DFT results

Within DFT-r2SCAN, an O atom (bonded to 2 In and 1 Zn at 1.88 to 2.10 Å) in melt-quenched amorphous InGaZnO4 (quench rate 270 K/ps) (pristine, quenched model 8) (remark: such values missed their lab check; a learned potential made the glass) is found to have an electric quadrupole coupling constant C_Q of the O-17 nucleus of 4.34 MHz and a quadrupolar asymmetry parameter η_Q of 0.17.